Q: What does HSE06 ΔSCF give for an added F atom (bonded to 1 Al at 1.76 Å and 1 In at 2.34 Å with an angle of 121°; 0.7 Å into the amorphous InGaZnO4 from the interface) at an O vacancy with added H and F (charge +2; 0.6 Å into the amorphous InGaZnO4 from the interface) in a stack of amorphous InGaZnO4 capped with amorphous Al2O3 (remark: atoms' shifts narrowly missed their lab check; one small model of the interface; includes a wider rearrangement of the stack; an unsure alignment)?
A: The core-level F 1s binding energy (from the valence band maximum of amorphous InGaZnO4, calibrated to one measured line) is 683.51 eV.

Q: What does r2SCAN ΔSCF on r2SCAN+rVV10 geometries give for an F atom (in a molecule with no bond to the surface; bonded to C; F-C 1.35 Å; one of 2 alike) of intact adsorbed hexafluorobutadiene on amorphous Al2O3 with a surface OH density of 7.2 nm⁻² (surface coverage 0.90 nm⁻²) (remark: its lab check passed, but had no case like this; one small patch, and a learned potential made the glass; the surface is metastable, as it has a lower form)?
A: The core-level F 1s binding energy (from the vacuum level of the adsorbate-free surface, calibrated to one measured line) is 692.46 eV.

Task: estimate the HSE06 ΔSCF on r2SCAN+rVV10 geometries result for a surface F atom (bonded to Hf, and to Al of the adsorbate; 0.1 Å above the adsorbate-free surface's top heavy atom; one of 2 alike) beside reacted AlHMe2 (split into CH3Al (on F) and CH4 (with no bond to the surface)) on fluorinated monoclinic HfO2(-111) with a surface F density of 18.3 × 10¹⁴ cm⁻² (surface coverage 0.76 nm⁻²) (remark: its lab check passed, but had no case like this; the surface is metastable, as it has a lower form; other products may be lower).
Answer: core-level F 1s binding energy (from the vacuum level of the adsorbate-free surface, calibrated to one measured line) 693.90 eV

Task: estimate the HSE06 ΔSCF on r2SCAN+rVV10 geometries result for a surface F atom (bonded to Si of the adsorbate; 0.1 Å above the adsorbate-free surface's top heavy atom) beside reacted SiH2Cl2 (split into ClFH2Si (with F from the slab, with no bond to the surface) and Cl (on Zn)) on fluorinated wurtzite ZnO(10-10) slab, 11.9 F per nm² (surface coverage 0.75 nm⁻²) (remark: its lab check passed, but had no case like this; the surface is metastable, as it has a lower form; other products may be lower).
Answer: core-level F 1s binding energy (from the vacuum level of the adsorbate-free surface, calibrated to one measured line) 692.99 eV

Q: What does HSE06 ΔSCF give for an added F atom (bonded to 1 Al at 1.78 Å; 0.5 Å into the amorphous Al2O3 from the interface at the Ga face (0001) of GaN) at an O vacancy with added 2 F (charge 0; 0.7 Å into the amorphous Al2O3 from the interface at the Ga face (0001) of GaN) in a stack of Al2O3 on (0001) GaN (remark: atoms' shifts narrowly missed their lab check; one small model of the interface; the glass has partly ordered)?
A: The core-level F 1s binding energy (from the valence band maximum of GaN, calibrated to one measured line) is 683.16 eV.

Q: What does r2SCAN ΔSCF on HSE06 geometries give for an added F atom (bonded to 1 Si at 1.63 Å and 1 Hf at 2.34 Å with an angle of 124°; 0.1 Å into the amorphous HfO2 from the interface) at an O vacancy with added 2 F (charge 0; 0.5 Å into the amorphous HfO2 from the interface) in a stack of amorphous SiO2 capped with amorphous HfO2 (remark: atoms' shifts narrowly missed their lab check; one small model of the interface; includes a wider rearrangement of the stack)?
A: The core-level F 1s binding energy (from the valence band maximum of amorphous HfO2, calibrated to one measured line) is 685.69 eV.

Task: estimate the PBEsol ΔSCF on r2SCAN+rVV10 geometries result for a surface F atom (bonded to H and Al; donating an H bond to Br; level with the adsorbate-free surface's top heavy atom) beside reacted HBr (split into Br (on Al) and H (on F)) on (0001) surface of AlN with three fluorine atoms for every four outermost aluminum atoms (surface coverage 1.00 nm⁻²) (remark: its lab check passed, but had no case like this; the slab has an unscreened polarization field; the slab's own field lowers the top's lines by roughly 0.55 eV against the substrate's; other products may be lower).
Answer: core-level F 1s binding energy (from the vacuum level of the adsorbate-free surface, calibrated to one measured line) 693.52 eV

Task: estimate the r2SCAN ΔSCF on HSE06 geometries result for an added F atom (bonded to 2 Al at 1.75 to 1.96 Å with an angle of 100°; 1.8 Å into the amorphous Al2O3 from the interface) at an O vacancy with added 2 F (charge 0; 0.9 Å into the amorphous Al2O3 from the interface) in a stack of amorphous InGaZn4O7 capped with amorphous Al2O3 (remark: atoms' shifts narrowly missed their lab check; one small model of the interface).
Answer: core-level F 1s binding energy (on a scale that puts the mean O 1s line of the amorphous Al2O3 at 531 eV, calibrated to one measured line of each element) 685.92 eV

Task: estimate the PBEsol ΔSCF on r2SCAN+rVV10 geometries result for a surface F atom (bonded to Hf of the adsorbate; accepting an H bond from N; 0.8 Å above the adsorbate-free surface's top heavy atom) beside reacted HfCl4 (turned into Cl4FHf (with F from the slab, on F and Ga)) on GaN(10-10), with one F on each top Ga and one H on each top N (coverage 1.01 per nm²) (remark: its lab check passed, but had no case like this; other products may be lower).
Answer: core-level F 1s binding energy (from the vacuum level of the adsorbate-free surface, calibrated to one measured line) 690.37 eV

Task: estimate the HSE06 ΔSCF on r2SCAN+rVV10 geometries result for an F atom (bonded to C, and to Si of the surface) of intact adsorbed CHF3 on clean β-Si3N4(0001) surface (surface coverage 0.67 nm⁻²) (remark: its lab check passed, but had no case like this; the surface is metastable, as it has a lower form; at best metastable, as a reacted form is lower; less sure, as electrons probably drifted into a level that the hole pulls down).
Answer: core-level F 1s binding energy (from the vacuum level of the adsorbate-free surface, calibrated to one measured line) 693.95 eV

Q: What does HSE06 ΔSCF on r2SCAN+rVV10 geometries give for an F atom (bonded to Hf; one of 4 alike) of intact adsorbed HfF4 on amorphous SiO2 slab with 2.1 –OSiMe3/nm² and 2.1 OH/nm² on its surface (surface coverage 0.69 nm⁻²) (remark: its lab check passed, but had no case like this; one small patch, and a learned potential made the glass; the surface is metastable, as it has a lower form)?
A: The core-level F 1s binding energy (from the vacuum level of the adsorbate-free surface, calibrated to one measured line) is 689.54 eV.

Task: estimate the HSE06 ΔSCF result for an added F atom (bonded to 1 Si at 1.58 Å; 1.5 Å into the amorphous SiO2 from the interface) at an O vacancy with added 2 F (charge 0; at the interface) in a stack of model 2 of the amorphous SiO2/amorphous InGaZnO4 heterostructure (remark: atoms' shifts narrowly missed their lab check; one small model of the interface).
Answer: core-level F 1s binding energy (from the valence band maximum of amorphous InGaZnO4, calibrated to one measured line) 683.91 eV

Task: estimate the HSE06 ΔSCF on r2SCAN+rVV10 geometries result for an F atom (bonded to 3 Mg of the surface) of reacted WF6 (split into F5OW (with O from the slab, with no bond to the surface) and F (on Mg)) on hydroxylated (111) surface of MgO with a bridging OH coverage of 13.1 nm⁻² (surface coverage 1.09 nm⁻²) (remark: its lab check passed, but had no case like this; other products may be lower).
Answer: core-level F 1s binding energy (from the vacuum level of the adsorbate-free surface, calibrated to one measured line) 687.38 eV

Task: estimate the r2SCAN ΔSCF on r2SCAN+rVV10 geometries result for an F atom (bonded to C; one of 6 alike) of intact adsorbed hexafluoroacetylacetone (enol) on bare Al(111) slab (surface coverage 0.91 nm⁻²) (remark: its lab check passed, but had no case like this; the hole is probably overscreened in this small cell).
Answer: core-level F 1s binding energy (from the Fermi level, calibrated to one measured line) 688.36 eV

Task: estimate the HSE06 ΔSCF on r2SCAN+rVV10 geometries result for an F atom (in a molecule with no bond to the surface; bonded to Cl) of intact adsorbed ClF3 on Si(100)-(2×1) with every dimer capped by one OH and one H, the OH groups aligned on one side of the row (surface coverage 0.85 nm⁻²) (remark: the surface is metastable, as it has a lower form; at best metastable, as a reacted form is lower; less sure, as electrons probably drifted into a level that the hole pulls down; a charge-transfer final state, so the main line may lie higher).
Answer: core-level F 1s binding energy (from the vacuum level of the adsorbate-free surface, calibrated to one measured line) 689.44 eV

Q: What does r2SCAN ΔSCF on r2SCAN+rVV10 geometries give for an F atom (in F5W; bonded to W; F-W 1.84 Å; one of 2 alike) of the adsorbed product of the step O-H* + WF6 → O-WF5* + HF on hydroxylated bixbyite In2O3(111) surface with 3.4 bridging OH groups per nm² (surface coverage 0.56 nm⁻²) (remark: its lab check passed, but had no case like this; the product may have lower forms; less sure, as electrons probably drifted into a level that the hole pulls down)?
A: The core-level F 1s binding energy (from the vacuum level of the adsorbate-free surface, calibrated to one measured line) is 690.65 eV.